Sr2AgAl [P4/mmm, tetragonal] by DFT (LDA) -> energy of formation -0.18 eV/atom
Ba2AgCu [R3m, rhombohedral], -2% biaxial strain in the (11-20) plane by r2SCAN+rVV10+SOC -> calculated band gap 0.00 eV
Nb3Mo3Pt2 [R32, rhombohedral] by SevenNet-l3i5 (machine-learned potential) -> volume 16.8 Å³/atom
Tl6Si5 [R-3c, rhombohedral] by r2SCAN+D3(BJ)-ATM -> density of states within about 0.4 eV of the Fermi level 0.235 states/eV per atom